Simulation summary

Q: What does r2SCAN give for V2AlSb3 (P-4m2)?
A: The imaginary part of the interband dielectric function at 3 eV is 23 and the imaginary part of the interband dielectric function at 5 eV is 17.

Task: estimate the r2SCAN result for rhombohedral Y2PtAl6Si4 (R-3m, No. 166).
Answer: imaginary part of the interband dielectric function at 0.5 eV 14, imaginary part of the interband dielectric function at 0.75 eV 16, imaginary part of the interband dielectric function at 1 eV 21, imaginary part of the interband dielectric function at 1.25 eV 18, imaginary part of the interband dielectric function at 1.5 eV 16 and imaginary part of the interband dielectric function at 2 eV 25

Task: estimate the r2SCAN result for monoclinic BaPdZn11 (C2/m, No. 12).
Answer: imaginary part of the interband dielectric function at 0.5 eV 114, imaginary part of the interband dielectric function at 0.75 eV 63, imaginary part of the interband dielectric function at 1 eV 45, imaginary part of the interband dielectric function at 1.25 eV 38, imaginary part of the interband dielectric function at 1.5 eV 31 and imaginary part of the interband dielectric function at 2 eV 25

Q: What does r2SCAN give for orthorhombic LaAgIn2 (Cmcm, No. 63)?
A: The imaginary part of the interband dielectric function at 3 eV is 13 and the imaginary part of the interband dielectric function at 5 eV is 5.9.

Q: What does r2SCAN give for orthorhombic Ca2MgIn (Cmcm, No. 63)?
A: The imaginary part of the interband dielectric function at 0.5 eV is 80, the imaginary part of the interband dielectric function at 0.75 eV is 56, the imaginary part of the interband dielectric function at 1 eV is 41, the imaginary part of the interband dielectric function at 1.25 eV is 27, the imaginary part of the interband dielectric function at 1.5 eV is 23 and the imaginary part of the interband dielectric function at 2 eV is 11.

Q: What does r2SCAN give for orthorhombic LaIr2Al5 (Immm, No. 71)?
A: The imaginary part of the interband dielectric function at 0.5 eV is 41, the imaginary part of the interband dielectric function at 0.75 eV is 39, the imaginary part of the interband dielectric function at 1 eV is 31, the imaginary part of the interband dielectric function at 1.25 eV is 30, the imaginary part of the interband dielectric function at 1.5 eV is 23 and the imaginary part of the interband dielectric function at 2 eV is 14.

Task: estimate the r2SCAN result for orthorhombic AuGeSi (Pmm2, No. 25).
Answer: imaginary part of the interband dielectric function at 3 eV 13 and imaginary part of the interband dielectric function at 5 eV 9.9

Q: What does r2SCAN give for orthorhombic Ca3Ag3Zn8 (Immm, No. 71)?
A: The imaginary part of the interband dielectric function at 3 eV is 6.4 and the imaginary part of the interband dielectric function at 5 eV is 4.3.

Task: estimate the r2SCAN result for orthorhombic Ti2Sn (Cmcm, No. 63).
Answer: imaginary part of the interband dielectric function at 0.5 eV 44, imaginary part of the interband dielectric function at 0.75 eV 41, imaginary part of the interband dielectric function at 1 eV 34, imaginary part of the interband dielectric function at 1.25 eV 28, imaginary part of the interband dielectric function at 1.5 eV 27 and imaginary part of the interband dielectric function at 2 eV 20

Task: estimate the r2SCAN result for tetragonal NbMnSi (P4/nmm, No. 129).
Answer: imaginary part of the interband dielectric function at 3 eV 18 and imaginary part of the interband dielectric function at 5 eV 8.7

Task: estimate the r2SCAN result for orthorhombic Ca3Au (Cmcm, No. 63).
Answer: imaginary part of the interband dielectric function at 3 eV 1.9 and imaginary part of the interband dielectric function at 5 eV 3.8

Task: estimate the r2SCAN result for ThIr5 (P6/mmm).
Answer: imaginary part of the interband dielectric function at 0.5 eV 133, imaginary part of the interband dielectric function at 0.75 eV 74, imaginary part of the interband dielectric function at 1 eV 60, imaginary part of the interband dielectric function at 1.25 eV 56, imaginary part of the interband dielectric function at 1.5 eV 43 and imaginary part of the interband dielectric function at 2 eV 20